Calculated properties

Formula	Space group	Case	Functional	Remark	Result
cubic diamond (carbon)	-	B_C-C_i complex, most favourable atomic arrangement for each defect charge	HSE06	the spin is unsure	(−1/0) charge transition level above the VBM 2.39 eV; pressure coefficient of ε(0/-1) − E_V 7 meV/GPa; d[E_C − ε(0/-1)]/dP -2 meV/GPa
single Cr atom adsorbed on Ru(0001) with a monolayer of H in the fcc hollow sites	-	-	r2SCAN+rVV10	this method missed its lab check on metal adatoms	E_ad, free-atom reference (negative for exothermic adsorption) -2.393 eV
Au substituting for Nb in amorphous Ni60Nb40	-	averaged over sites	PBEsol on r2SCAN geometries	not checked against measurements; a learned potential made the glass; only 2 sites gave a value	substitution energy relative to bulk Au and bulk Nb 0.07 eV
bare a-Al2O3	-	N atom (bonded to 2 C and Si, and to Al of the surface) of intact adsorbed SiMe3(NMe2), at a coverage of 0.90/nm²	r2SCAN+rVV10	one small patch, and a learned potential made the glass; at best metastable, as a reacted form is lower	bond distance R(N–C) 1.49 Å; bond distance R(N–Si) 1.83 Å; interatomic distance of the N-Al bond (adsorbate to substrate) 2.01 Å; height z (z = 0 at the top heavy atom of the adsorbate-free surface) 1.7 Å
transfer of one bromine atom from ScBr3* to the surface, leaving ScBr2*, on H-modified Al3Sc(111) (Al/Sc-terminated, 10.3 preadsorbed H/nm²)	-	in-plane cell area 1.16 nm²	harmonic transition-state theory on rev-vdW-DF2	this method missed its lab check on clean surfaces' barriers; the barrier may be too high, as the path starts above the reactants' lowest state; no saddle was found on the path; may be too fast, as any rise to the separated fragments isn't counted	log10 of the forward rate constant in s⁻¹ at 200 °C 2.4; log10 of the forward rate constant in s⁻¹ at 300 °C 4.4; log10 of the forward rate constant in s⁻¹ at 400 °C 5.8; log10 of the reactive uptake coefficient at 300 °C, excluding site blocking by the layer 0.0
bare RuAl(110)	-	ordered monolayer of the alkyne C12H5F17 (R-C≡CH → RCC* + ½ H2, R = 1H,1H,2H,2H-perfluorodecyl)	rev-vdW-DF2	not checked against measurements; r2SCAN+rVV10's magnetism here may be an artefact; a small difference, which magnifies errors	differential reaction energy per molecule from 2.28 to 2.66 molecules/nm² (negative = favorable) -4.1 eV; differential reaction energy per molecule from 2.66 to 3.19 molecules/nm² (negative = favorable) -2.2 eV
(100)-oriented molybdenum with 1.3 × 10¹⁴ chlorine atoms/cm² added to its bare surface	-	recoil ejection of MoCl from the surface, outward normal recoil on the MoCl moiety as a whole, bridging ligands shared with neighbours included, surface coordination 9 Mo-Mo/1 Cl-Mo, Mo 2.11 Å down from the highest atom, 0.79 nm² surface cell, 0 K, 8.232 eV, one trajectory	r2SCAN molecular dynamics	-	backward pull on the MoCl unit 171.19 fs into the trajectory 0.88 eV/Å; backward pull on the MoCl unit 220.31 fs into the trajectory 0.59 eV/Å; backward pull on the MoCl unit 287.29 fs into the trajectory 0.21 eV/Å
aluminum nitride	-	Zn_Al-Zr_Al complex, charge -1, spin 1/2, about Cs symmetry, nucleus: Zr with 5 N at 1.99 to 2.70 Å, part of the defect and with the most spin	PBEsol on HSE06 geometries	hardly checked against measurements for such a metal; the orbital term is left out, and may be large; the isotropic part lacks core polarization	b(⁹¹Zr) (axial hf coupling, A∥ = a + 2b) 18.1 MHz
amorphous InZnO_x (In/Zn = 1/2)	-	O atom (bonded to 2 In and 2 Zn; 2.46 Å from the defect) at an O vacancy holding two H (charge 0; as two H on metals; the missing O was bonded to 2 In and 2 Zn; nearest metals In at 2.1 Å, Zn at 2.2 Å, Zn at 2.4 Å, In at 2.8 Å and Zn at 3.0 Å)	r2SCAN	not checked against measurements; a learned potential made the glass; includes a lasting rearrangement of the glass; with the core hole its sign may differ	O 1s binding energy shift in the initial-state approximation, relative to the O mean in the pristine film 0.23 eV; defect-induced initial-state shift in the O 1s binding energy of the same atom 0.42 eV
the gas-phase dissociation VHEt3⁻ → VEt3⁻ (rearranged) + H	-	-	ωB97M-V//ωB97X-D3(BJ)	not checked against measurements	E_diss at 0 K 2.98 eV
Si DB (N_3 back-bonds) with added O, Si3N4 on polar Al0.25Ga0.75N, near-interface	-	interface 2, Al0.25Ga0.75N (000-1) (N face)/amorphous Si3N4, d = 1.0 Å into the Si3N4	HSE06	one site in one model; the passivant also bonds to other atoms; this method missed its lab check	A_iso(14N) of the atom with the highest spin population, q = 0 28.1 MHz
RuAl(110)/Pca2_1-Hf0.5Zr0.5O2(001)/RuAl(110) heterostructure under short-circuit boundary conditions	-	8 cation planes thick, ordered alloy, CsCl-type RuAl strained to fit the film, abrupt single-domain model, polarization counted from cubic fluorite, with 1/2 O added and 1/2 H added for each outermost cation at its top interface, polarized toward the top interface	HSE06 band edges on the r2SCAN+rVV10 line-up	this method missed its lab check	electron barrier Φ_e at the interface with negative bound polarization charge 2.05 eV; electron injection barrier at the electrode to which the polarization points 2.26 eV; p-type SBH (polarization away from the interface) 3.71 eV; hole SBH at the interface on the head side of the polarization vector 3.50 eV
diamond cubic Si	Fd-3m	Pt on Si's site next to Sb on Si's site, charge 0, spin 1/2, about Cs symmetry, nucleus: Si with 1 Pt at 2.33 Å and 3 Si at 2.33 to 2.36 Å, 2.33 Å from the atom with the most spin	DD-PBE0 on HSE06 geometries	the isotropic part lacks core polarization	isotropic HFCC of ²⁹Si -99.5 MHz; anisotropic part b of the silicon-29 hyperfine interaction (where A∥ = a + 2b) -22.9 MHz
rhodium aluminide	Pm-3m, No. 221	under [111] uniaxial tensile stress	r2SCAN	-	transverse strain ε_[1-10] under an applied tensile strain of 15% -3.6 %
amorphous In2O3 (a-In2O3)	-	O atom (bonded to 3 In; 3.60 Å from the defect) at an O vacancy (charge +2; the missing O was bonded to 4 In; nearest metals In at 2.3 Å, In at 2.5 Å, In at 2.5 Å, In at 2.7 Å and In at 3.7 Å)	HSE06 on r2SCAN geometries	such values missed their lab check; a learned potential made the glass	nuclear quadrupole coupling constant C_Q of ¹⁷O 4.31 MHz
tantalum–lead neutral-atom pair in isolation	-	lowest electronic state found, relative to the separated-atom limit	scalar-relativistic LDA	not checked against measurements; lacks spin-orbit coupling, which matters here	interatomic potential energy U(r) at r = 1.2 Å 140.5 eV; interatomic potential energy U(r) at r = 1.3 Å 91.91 eV; interatomic potential energy U(r) at r = 1.4 Å 60.15 eV; interatomic potential energy U(r) at r = 1.5 Å 39.14 eV; interatomic potential energy U(r) at r = 1.6 Å 25.12 eV; interatomic potential energy U(r) at r = 1.8 Å 8.983 eV